{"compound": "As8O8Te3S", "space_group": "P4/mmm", "method": "HSE06", "density of states within about 0.4 eV of the Fermi level [states/eV per atom]": 0.064}
{"compound": "CaY3Al8", "space_group": "R3m", "system": "-2% (0001) biaxial strain", "method": "PBEsol", "density of states within about 0.4 eV of the Fermi level [states/eV per atom]": 0.539, "energy relative to the unstrained cell [meV/atom]": 8.665, "mean in-plane stress, positive in tension [GPa]": -3.576}